Calculated properties

BaBi2SnS6 in R3 was studied in r2SCAN meta-GGA, where its ordinary refractive index equals 3.073 and its refractive index for polarisation parallel to the c-axis equals 3.064.